{"compound": "ZnGa2S4 (101) surface", "space_group": "I-42m, tetragonal", "system": "14.0 Å film", "method": "HSE06@PBE", "calculated minimum direct band gap [eV]": 3.085}
{"compound": "BiSbSeTe2", "space_group": "P2/m", "system": "sheet, 2 layers", "method": "optB88-vdW", "calculated minimum direct band gap [eV]": 0.616}